formula & space group & case & theory & result & experimental value \\
\hline
YCo$_{3}$Ni$_{2}$(21$\bar{3}$1) & P6/mmm & - & DFT (r2SCAN) & work function 3.94 eV & - \\
Co$_{3}$AuSb$_{12}$ & R$\bar{3}$ & - & DFT (LDA) & density 8.12 g/cm³; energy above competing phases 43 meV/atom; states at Fermi level 0.47 per eV per atom & - \\
LuNbO$_{4}$ & C2/c & temperature: 300 & Boltzmann equation in PET-MAD, on a structure that the potential relaxed and DFT didn't & share of the lattice thermal conductivity that is tunnelling between modes at 300 K by the Boltzmann equation in a learned potential 7.88 %; share of the heat-carrying phonons' scattering that is by four-phonon collisions at 300 K by the Boltzmann equation in a learned potential 4.7 %; free path beyond which half of the heat is carried at 300 K by the Boltzmann equation in a learned potential 20.6 nm; lattice thermal conductivity along a at 300 K by the Boltzmann equation in a learned potential 5.55 W/(m K); lattice thermal conductivity along b at 300 K by the Boltzmann equation in a learned potential 3.70 W/(m K); lattice thermal conductivity along c at 300 K by the Boltzmann equation in a learned potential 5.39 W/(m K) & - \\
Y3AlS6 & Cmc21 & - & DFT (r2SCAN) & shear modulus 33 GPa; Young's modulus 85 GPa & - \\
Cu$_{2}$ZnGeSe$_{2}$S$_{2}$ & Pmn2$_{1}$ & - & DFT (r2SCAN) & electron-phonon coupling λ with 0.1 holes per atom in r2SCAN 0.23; logarithmic mean energy of the phonons that couple with 0.1 holes per atom in r2SCAN 12.9 meV; superconducting temperature by anisotropic theory with 0.1 holes per atom in r2SCAN 0.0 K; superconducting temperature with 0.1 holes per atom in r2SCAN 0.0 K & - \\
InGa$_{7}$Sb$_{8}$ & F$\bar{4}$3m & - & Boltzmann equation in r²SCAN+rVV10 & ratio of the best direction's lattice thermal conductivity to the worst's at 300 K by the Boltzmann equation in r2SCAN 1.00; lattice thermal conductivity in its worst direction at 300 K by the Boltzmann equation in r2SCAN 21.10 W/(m K); mean width of the phonons, as a share of their frequency, at 300 K by the Boltzmann equation in r2SCAN 0.54 %; mean lattice thermal conductivity in r2SCAN with dispersion forces at 300 K 21.1 W/(m K) & Ga0.875In0.125Sb (alloy, F-43m): thermal conductivity = 0.08 W/(cm K) (polycrystal, 300 K) \\
Na$_{5}$Pb & C2/m & - & Eliashberg theory (on r²SCAN's linear response, with PBEsol's spin-orbit correction) & product of λ and the phonons' mean square energy 36.4 meV²; logarithmic mean energy of the phonons that couple in r2SCAN, with any correction for spin-orbit coupling 6.1 meV & - \\
Nb2AuAl3 & P63/mmc & (20-21) surface & r²SCAN+rVV10 & surface energy 2.21 J/m2 & - \\
PbHg2O4 & C2/m & temperature: 300 & hybrid DFT (HSE06) & lattice thermal conductivity along c at 300 K by the Boltzmann equation in HSE06 4.09 W/(m K) & - \\
Bi$_{17}$W$_{3}$O$_{34}$ & P1 & - & r²SCAN+U+rVV10 & bulk modulus 60 GPa & - \\
chalcopyrite ZnSnP$_{2}$ & I$\bar{4}$2d & - & hybrid DFT (HSE06) & computed band gap 1.73 eV & band gap = 1.66 eV (chalcopyrite, at Γ) \\
MgCuSn & F$\bar{4}$3m & gap: HSE06, wavelength: 193, period: 100, width: 30, height: 150 & Meep, on PBEsol & wire-grid extinction ratio at 193 nm 6.6 dB; wire-grid transmittance at 193 nm 24 % & - \\
Tl$_{2}$Cu$_{2}$SnS$_{4}$ & Ibam & - & hybrid DFT (HSE06) & computed least direct gap 1.55 eV & - \\
La$_{3}$BiTe$_{2}$ & Cmmm & - & r²SCAN+rVV10 & net magnetic moment 0.00 μB/atom & - \\
CuAu-I GaAlAs$_{2}$ & - & - & r²SCAN+rVV10 & lattice thermal conductivity in its best direction at 300 K by the Boltzmann equation in r2SCAN 45.30 W/(m K) & - \\
Co2MnSn & Fm-3m & transition: Curie & r²SCAN linear response, Monte Carlo & Curie temperature by linear response 941 K & Curie temperature = 829 K (Heusler) \\